Calculated properties

1. N5 Nb1 Ti4 (#166): r²SCAN bulk modulus 302 GPa
2. Cd1 Sb8 Zn3 (#4), temperature: 600, bands: hse06, carriers: electrons, doping: 19: AMSET without the carriers' screening of phonons (r2SCAN's bands fitted to HSE06's, with spin-orbit coupling) rate at which polar phonons scatter electrons in the pure crystal at 600 K 19.3 per ps, Seebeck coefficient with 10¹⁹ electrons per cm³ at 600 K by AMSET -470 μV/K
3. Ag2 Au3 Pd3 (#119), spin-orbit: if heavy: Ziman's formula (on r2SCAN's electron-phonon coupling, with PBEsol's spin-orbit correction) rise of the phonon-limited resistivity with temperature at 300 K in r2SCAN, with any correction for spin-orbit coupling 0.350 % per K
4. Cu1 S2 Tb1 (#14): HSE (remark: 4f levels left out) calculated band gap 2.18 eV
5. Al3 Mg1 (#166): GGA-PBEsol energy of formation 0.03 eV/atom
6. C3 Li1 N15 Na8 (#123): r²SCAN shear modulus 17 GPa, Young's modulus 44 GPa
7. Be2 Co2 Si1 (#139): GGA-PBEsol lowest optical vibration at Γ 197 cm⁻¹, highest vibration at Γ, without the longitudinal shift 581 cm⁻¹, root-mean-square frequency of the vibrations 363 cm⁻¹
8. LiRu4RhPd2 (P-3m1): r²SCAN bulk modulus 201 GPa
9. C4 Hf3 Sc1 (#166): r²SCAN root-mean-square Fermi velocity 5.84 10⁵ m/s, plasma frequency along a 4.76 eV, plasma frequency along b 4.76 eV, plasma frequency along c 3.68 eV
10. Sb2Se3 (Pnma): HSE06+D3 calculated band gap 1.36 eV; vs expt.: band gap 1.2 eV (orthorhombic, 0 K, approximate)
11. Mg3B4O (P-3m1), spin-orbit: if heavy: r²SCAN logarithmic mean energy of the phonons that couple in r2SCAN, with any correction for spin-orbit coupling 61.8 meV, London penetration depth without defects in r2SCAN, with any correction for spin-orbit coupling 52 nm, coherence length without defects in r2SCAN, with any correction for spin-orbit coupling 45 nm, spread of the superconducting gap over the Fermi surface in r2SCAN, with any correction for spin-orbit coupling 164 %, product of λ and the phonons' mean square energy in r2SCAN, with any correction for spin-orbit coupling 2933 meV²
12. Na2 Pb1 Sn4 Zn1 (#9), temperature: 600, bands: hse06, carriers: holes, doping: 19: strained cells' stresses (r2SCAN) longitudinal modulus, as AMSET was given it 61 GPa
13. Bi7 O24 Pt10 (#1): r2SCAN, intrinsic part, bands filled at 300 K spin Hall conductivity in r2SCAN 297 ħ/e S/cm, spin Hall conductivity in r2SCAN with the spin along its own flow 338 ħ/e S/cm
14. Fe1 Mn1 O2 (#122), temperature: 300: PET-OMat, anharmonic (SCPH), on a structure that the potential relaxed and DFT didn't anharmonicity σ, without zero-point motion, at 300 K by SCPH in a learned potential 0.45
15. Cd14 Ga3 Y2 (#166), element: Y: a learned potential, harmonic, on a structure that the potential relaxed and DFT didn't lowest optical phonon at Γ (negative if imaginary) by a learned potential -22 cm⁻¹, highest phonon at Γ without the LO shift by a learned potential 201 cm⁻¹, lowest phonon among the waves that double the cell (negative if imaginary) by a learned potential -30 cm⁻¹, most imaginary phonon (negative, or 0 if there is none) by a learned potential -30 cm⁻¹, top of the phonon spectrum by a learned potential 211 cm⁻¹
16. Cu1 O5 Pd4 (#40), temperature: 300: r2SCAN+U (remark: without scattering by electrons or spins) lattice thermal conductivity in its best direction at 300 K by the Boltzmann equation in r2SCAN+U 52.19 W/(m K), mean lattice thermal conductivity with one isotope of each element at 300 K by the Boltzmann equation in r2SCAN+U 51.41 W/(m K), lattice thermal conductivity along a at 300 K by the Boltzmann equation in r2SCAN+U 52.19 W/(m K), lattice thermal conductivity along b at 300 K by the Boltzmann equation in r2SCAN+U 40.25 W/(m K), lattice thermal conductivity along c at 300 K by the Boltzmann equation in r2SCAN+U 49.74 W/(m K)
17. K2 Sn1 Zn1 (#63), (110) facet: r²SCAN surface energy 0.30 J/m2
18. Ba8 Fe7 Ga1 O28 Si4 (#1), (1$\bar{1}$0) facet: r2SCAN+U surface energy 0.83 J/m2
19. Ag2Au2SiSe4 (I222): r2SCAN+rVV10 density 7.53 g/cm³, energy above competing phases 34 meV/atom, cohesive energy 3.50 eV/atom
20. Cu4 Ge4 Li7 Mg1 (#215), (221) facet: r2SCAN+rVV10 surface energy 1.19 J/m2
21. As2 Ga1 In1 S2 Zn2 (#6): r²SCAN net moment 0.00 μB/atom
22. Al3 Ir4 Zn1 (#229): r²SCAN volume 13.4 Å³/atom
23. O3 Pb1 Ti1 (#148): r2SCANh electronic permittivity 4.64, lowest optical vibration at Γ 59 cm⁻¹, highest vibration at Γ, with the longitudinal shift 744 cm⁻¹; vs expt.: O3 Pb1 Ti1 (P4mm): electronic permittivity 7 (300 K)
24. CdGaAlSiAs4 (Pc), (100) surface: r²SCAN surface energy 0.62 J/m2